Computed values

F-43m phase of BAs with Zn-for-B substitution at 6.25% of the B positions (doping level 2.3×10²¹ cm⁻³), regularly spaced neutral dopants, constrained to the pristine r2SCAN cell, no SO coupling by r2SCAN (remark: not checked against measurements) → ΔE_VBM (doped minus undoped, host cores aligned) 0.385 eV, retained spectral weight at the valence band maximum (VBM) 82 %, percentage contribution of zinc to the valence band maximum (VBM) 7.5 %, ΔEC on doping (host-core aligned) 0.152 eV, unfolded spectral weight of the conduction band minimum 94 %, Zn-projected weight of the conduction-band edge 3.5 %
HfS2 (P-3m1) with 2.08% N substitution for S (6.2×10²⁰ cm⁻³), bulk layered structure, periodically repeated neutral impurities, r2SCAN+rVV10 lattice of the pure host, spin-orbit coupling not included by TASK on r²SCAN+rVV10 geometries (remark: not checked against measurements) → ΔE_VBM (doped minus undoped, host cores aligned) 0.011 eV, retained spectral weight at the valence band maximum (VBM) 96 %, percentage contribution of nitrogen to the valence band maximum (VBM) 0.3 %, ΔEC on doping (host-core aligned) 0.105 eV, unfolded spectral weight of the conduction band minimum 95 %, N-projected weight of the conduction-band edge 0.3 %
2H-phase MoS2 (P63/mmc) with 2.08% C-for-S substitution (dopant concentration 7.7×10²⁰ cm⁻³), bulk layered structure, periodically repeated neutral impurities, r2SCAN+rVV10 lattice of the pure host, spin-orbit coupling not included by HSE06 on r²SCAN+rVV10 geometries (remark: not checked against measurements) → ΔE_VBM (doped minus undoped, host cores aligned) -0.175 eV, retained spectral weight at the valence band maximum (VBM) 80 %, percentage contribution of carbon to the valence band maximum (VBM) 3.5 %, ΔEC on doping (host-core aligned) 0.071 eV, unfolded spectral weight of the conduction band minimum 90 %, C-projected weight of the conduction-band edge 0.4 %
cubic SrTiO3 (Pm-3m) with Sn/(Sn+Ti) = 12.5% (2.1×10²¹ cm⁻³), regularly spaced neutral dopants, constrained to the pristine r2SCAN cell, no SO coupling by LAK on r²SCAN geometries (remark: not checked against measurements; forms that distort the whole host were lower) → ΔE_VBM (doped minus undoped, host cores aligned) -0.054 eV, retained spectral weight at the valence band maximum (VBM) 100 %, percentage contribution of tin to the valence band maximum (VBM) 0.0 %, ΔEC on doping (host-core aligned) 0.064 eV, unfolded spectral weight of the conduction band minimum 61 %, Sn-projected weight of the conduction-band edge 0.0 %
2H-MoS2 (P63/mmc) substitutionally doped with vanadium to 5.8×10²⁰ cm⁻³ (3.12% of the molybdenum sites), bulk layered structure, periodically repeated neutral impurities, r2SCAN+rVV10 lattice of the pure host, spin-orbit coupling not included by LAK on r²SCAN+rVV10 geometries (remark: not checked against measurements) → ΔE_VBM (doped minus undoped, host cores aligned) 0.075 eV, retained spectral weight at the valence band maximum (VBM) 97 %, percentage contribution of vanadium to the valence band maximum (VBM) 5.0 %, ΔEC on doping (host-core aligned) 0.032 eV, unfolded spectral weight of the conduction band minimum 98 %, V-projected weight of the conduction-band edge 1.3 %
MgZnO2 (Pmc21) with Ge on 3.12% of the Mg sites (6.6×10²⁰ cm⁻³), ordered alloy, periodic array of neutral dopants, at the undoped r2SCAN lattice, no spin-orbit coupling by TASK on r²SCAN geometries (remark: not checked against measurements) → ΔE_VBM (doped minus undoped, host cores aligned) -0.028 eV, retained spectral weight at the valence band maximum (VBM) 84 %, percentage contribution of germanium to the valence band maximum (VBM) 0.0 %, ΔEC on doping (host-core aligned) 0.149 eV, unfolded spectral weight of the conduction band minimum 89 %, Ge-projected weight of the conduction-band edge 3.9 %
substitutionally Sb-doped MgZnO2 (Pmc21, 12.5% of Mg sites, 2.6×10²¹ cm⁻³), ordered alloy, charge-neutral dopants repeated periodically, cell at the pristine-host r2SCAN lattice, dopant site symmetry m (Cs), spin-orbit omitted by r2SCAN (remark: not checked against measurements; the host is distorted throughout the cell; another form is close in energy, and other methods may prefer it) → ΔE_VBM (doped minus undoped, host cores aligned) -0.041 eV, retained spectral weight at the valence band maximum (VBM) 78 %, percentage contribution of antimony to the valence band maximum (VBM) 0.2 %, valence band edge spin splitting (minority minus majority) 0.028 eV
bulk InSb (F-43m) in which 3.12% of the indium sites are occupied by zinc (impurity density 4.5×10²⁰ cm⁻³), regular array of uncharged dopant atoms, r2SCAN+rVV10-optimized cell of the undoped host, spin-orbit effects omitted by TASK on r²SCAN geometries (remark: not checked against measurements) → ΔE_VBM (doped minus undoped, host cores aligned) 0.049 eV, retained spectral weight at the valence band maximum (VBM) 99 %, percentage contribution of zinc to the valence band maximum (VBM) 0.9 %, ΔEC on doping (host-core aligned) 0.053 eV, unfolded spectral weight of the conduction band minimum 100 %, Zn-projected weight of the conduction-band edge 1.3 %